HSE06 on r2SCAN geometries gives an O atom (neighbours Ga at 1.87 Å (which has 5 O), Zn at 2.05 Å (4 O), In at 2.14 Å (6 O), Zn at 2.17 Å (5 O); 3.65 Å from the defect) at interstitial H (charge -1; as H on metal; nearest metals In at 1.9 Å, Zn at 1.9 Å, Zn at 2.5 Å, In at 3.2 Å and In at 3.3 Å) in melt-quenched amorphous InGaZnO4 (quench rate 3 K/ps) (remark: such values missed their lab check; a learned potential made the glass; usually not the lowest form at this charge; includes a lasting rearrangement of the glass; the sign means little, as η is near 1) a ¹⁷O quadrupolar coupling constant C_Q of 3.62 MHz and an asymmetry parameter η of the electric field gradient tensor of 0.95.